DFT results

HSE06 on r2SCAN+rVV10 geometries run on B1-phase GaN with In occupying 50% of cation sites, zero stress, one Ga24In24N48 special quasirandom structure (SQS) (remark: not checked against measurements) finished: valence band top measured from that of the wurtzite phase, using anion alignment = 0.25 eV, ΔCBM vs. wurtzite, anion alignment = 0.22 eV
r2SCAN run on titanium(III) nitride (TiN) (Fm-3m, #225), diffusion of interstitial H, rate-limiting transition state for 3D diffusion, H adjacent to 1 N finished: H Bader charge = -0.14 e, volume of the H atom's Bader basin = 2.6 Å^3
HSE06 run on C15 Laves phase BaPd2 (Fd-3m), r2SCAN structure finished: average Fermi velocity = 4.86 ×10⁵ m/s
harmonic transition-state theory on rev-vdW-DF2 run on surface dissociation step RhI3* + * → RhI2* + I* on Al/Rh-terminated RhAl(110) (remark: this method missed its lab check on barriers) finished: 200 °C forward rate constant, log10(k/s⁻¹) = 11.4, 300 °C forward rate constant, log10(k/s⁻¹) = 11.6, 400 °C forward rate constant, log10(k/s⁻¹) = 11.7, log10 of the backward rate constant in site⁻¹ s⁻¹ at 300 °C and unit coverages = 9.5, log10 of the fraction of gas-phase collisions with the surface that lead to reaction at 300 °C = 0.0
ωB97M-V/SMD//B3LYP-D4 with 12 explicit outer waters run on [VF2(H2O)4]+ in aqueous media, octahedral, S = 1 finished: total IAO charge on the outer water molecules = 0.51 e
transition-state theory on optB88-vdW//r2SCAN+rVV10 run on bare (110) face of molybdenum, reaction SiPh(OMe)3 → C9H13O3Si* + H* (by C-H scission; SiPh(OMe)3 = trimethoxy(phenyl)silane), A = 1.12 nm², P = 10 Pa (remark: r2SCAN+rVV10 missed its lab check on sticking probabilities; crowded by its periodic images; with estimated vibrations) finished: Arrhenius Ea of the reaction from the adsorbed state at 250 °C = 0.80 eV, common logarithm of the forward reaction rate coefficient (per second, from the adsorbed state) at 250 °C = 4.5, log10 of the backward rate constant (s⁻¹) at 250 °C = 0.4, log10 of the reactive sticking probability at 250 °C = 0.0
PBEsol run on Ni2SrGe (P63/mmc, #194) (remark: not checked against measurements) finished: λep = 0.296, λtr (∥ a) = 0.292, transport electron-phonon coupling constant λtr along c = 0.275, logarithmic average phonon frequency ω_log = 14.1 meV
r2SCAN run on amorphous Ga2O3, O atom (bonded to 3 Ga; 3.82 Å from the defect) at interstitial H (charge +1; as a hydroxyl; nearest metals Ga at 2.4 Å, Ga at 2.5 Å, Ga at 2.6 Å, Ga at 2.6 Å and Ga at 2.7 Å) (remark: not checked against measurements; a learned potential made the glass; without the cell's charged background, about 0.2 eV higher per unit of positive charge; with the core hole its sign may differ) finished: O 1s binding energy shift in the initial-state approximation, relative to the O mean in the pristine film = 0.17 eV, change in the atom's initial-state O 1s binding energy on introducing the defect = 0.12 eV
RPBE//rev-vdW-DF2 run on the reaction SiH3I* → SiH3* + I* on Si-terminated TaSi2(10-12) (remark: it probably has a faster way to split; the saddle is mainly another motion than the bond's breaking; the reactant is unbound in this method, so this means little) finished: forward activation barrier from the adsorbed reactant = 0.21 eV
DD-RSH-CAM run on A-type lanthanum sesquioxide, interstitial As (As_i) (remark: this charge state isn't settled) finished: nearest-neighbour As–O distance, charge state +5 = 1.85 angstrom, nearest-neighbour As–O distance, charge state +3 = 1.75 angstrom, nearest-neighbour As–O distance, charge state -1 = 1.80 angstrom, nearest-neighbour As–La distance, charge state -3 = 2.75 angstrom
optB88-vdW//r2SCAN+rVV10 run on bare (111) face of copper, reaction RuCp2 → C10H9Ru* + H* (by C-H scission; RuCp2 = bis(cyclopentadienyl)ruthenium) at a full inhibitor layer of ethanol (bound by EtOH → C2H5O* + ½ H2; 4.7 per nm²), 1.48 nm² supercell (remark: not checked against measurements; the inhibitors move aside, over an unknown barrier) finished: energy of the adsorbed products relative to the separated reactants = 0.69 eV
r2SCAN on r2SCAN+rVV10 geometries run on organosilicate glass (SiCOH) with CH2 as a quarter of its bridges (modelled as Si32C16O48H32), one Xe atom, at one cell's lowest site, centred 3.44 Å from the nearest atom of the undisturbed glass, closest contact Xe to H 3.44 Å (remark: not checked against measurements; the glass is a bond-switching model) finished: binding energy of the dissolved species in the host (free gas as zero, negative if bound) = -0.12 eV
LAK + defect scattering theory run on Al3Ni2 (P-3m1, #164), off-center substitutional O at the Al site, Wyckoff position 1a of Al (remark: not checked against measurements) finished: Tr(Δρ0)/(3c) (c → 0) = 30.2 μΩ cm per at.%
r2SCAN-D4//ωB97X-D3(BJ) run on GaO + F⁺ + 2e⁻ channel in the electron ionization of gas-phase GaOF (remark: not checked against measurements) finished: 0 K thermochemical limit for the reaction = 22.15 eV
ωB97X-D3(BJ) run on gaseous YCl⁻, doublet, anion of: yttrium monochloride finished: Y–Cl separation = 2.533 angstrom
rev-vdW-DF2 run on the reaction RuH(PF2)* → Ru(PF2)* + H* on Ru(0001) (remark: this method puts whole depositions too far uphill) finished: reaction energy E_rxn, non-interacting separate adsorbates = 0.01 eV
optB88-vdW on rev-vdW-DF2 geometries run on α-cristobalite SiO2(101) with 4.9 Q³ silanols per nm², ordered monolayer of the aminosilane C6H17NSi (O-H* + R-SiMe2(NMe2) → O-SiMe2R* + HNMe2, R = ethyl), molecular coverage 2.45 nm⁻², 2 per periodic cell (remark: this kind of calculation missed its lab check; such changes were mostly too negative) finished: work function change upon coating (vacuum level shift, no band bending) = -0.82 eV
ωB97M-V//ωB97X-D3(BJ) run on gas-phase dissociation W(NMe2) → W + NMe2 (remark: not checked against measurements; includes a large, rough spin-orbit shift; a ground state's spin is unsure) finished: bond dissociation energy at 0 K = 3.60 eV
a collision-limit estimate on PBE0-D3(BJ) run on gas-phase reaction InMe2(GeH3) → InMe2 + GeH3 (remark: not checked against measurements) finished: upper limit of log10 k∞ (k∞ in s⁻¹) at 200 °C = -10.6, upper limit of log10 k∞ (k∞ in s⁻¹) at 300 °C = -5.8, upper limit of log10 k∞ (k∞ in s⁻¹) at 400 °C = -2.4
HSE06 on r2SCAN geometries run on amorphous indium gallium zinc oxide with an atomic ratio of In:Ga:Zn = 3:2:1, In atom (neighbours O at 2.09, 2.18, 2.22, 2.22, 2.22 and 2.41 Å; nearest metal Ga at 3.26 Å; 6.27 Å from the defect) at an O vacancy holding one H (charge 0; as H on metal; the missing O was bonded to 1 In, 1 Ga and 1 Zn; nearest metals Zn at 1.9 Å, Ga at 1.9 Å, In at 2.2 Å, Ga at 3.3 Å and Ga at 3.8 Å) (remark: not checked against measurements; a learned potential made the glass; this method's Ga and In couplings were 30 to 70% too small in two measured radicals; the isotropic part lacks core polarization; this form is never the stable one in HSE06) finished: isotropic ¹¹⁵In HFCC = 96.0 MHz, ¹¹⁵In hyperfine coupling tensor principal component (smallest in magnitude) = 92.0 MHz, ¹¹⁵In HFCC (intermediate-magnitude principal component) = 93.0 MHz, ¹¹⁵In HFCC (largest-magnitude principal component) = 102 MHz
CCSD(T)//ωB97X-D3(BJ) run on MoOCl + F⁺ + 2e⁻ channel in the electron ionization of gas-phase MoOFCl (remark: not checked against measurements; some of this molecule's thresholds have a large triples correction) finished: 0 K thermochemical limit for the reaction = 22.91 eV
r2SCAN with a full core hole run on amorphous In-Ga-Zn oxide (In:Ga:Zn = 1:2:1), O atom (neighbours In at 2.07 Å (which has 6 O), In at 2.09 Å (6 O), In at 2.12 Å (5 O)), defect-free, quenched sample 1, 1 eV broadening, energy scale calibrated to ZnO's measured peak (remark: such values missed their lab check; a learned potential made the glass) finished: O K-edge absorption onset at a cross section of 0.25 Mb = 531.59 eV, centroid energy of the O K-edge absorption spectrum between 528 and 548 eV = 538.31 eV, X-ray absorption peak energy Ep (O K edge, 1st of 3 peaks) = 533.7 eV, O K-edge absorption peak energy (2nd of 3 peaks) = 536.8 eV, energy position of peak 3 of 3 in the O K-edge absorption spectrum = 547.1 eV
r2SCAN run on amorphous indium gallium zinc oxide with an atomic ratio of In:Ga:Zn = 2:1:1, O atom (bonded to 2 In and 2 Zn; 3.89 Å from the defect) at interstitial H (charge +1; as a hydroxyl; nearest metals Zn at 2.5 Å, Ga at 2.5 Å, In at 2.6 Å, Ga at 2.7 Å and In at 2.8 Å) (remark: not checked against measurements; a learned potential made the glass; without the cell's charged background, about 0.2 eV higher per unit of positive charge; with the core hole its sign may differ) finished: O 1s binding energy shift in the initial-state approximation, relative to the O mean in the pristine film = 0.15 eV, change in the atom's initial-state O 1s binding energy on introducing the defect = 0.13 eV
r2SCAN+rVV10 run on Zr on Mo's site beside a vacancy of Se in free-standing monolayer 2H-MoSe2 (remark: a lower bound, as the guest's own compounds aren't counted; not checked against measurements) finished: zero-charge defect formation energy, molybdenum-rich growth conditions, bulk hcp Zr as reference phase = 0.79 eV, zero-charge defect formation energy, selenium-rich growth conditions, bulk hcp Zr as reference phase = -0.24 eV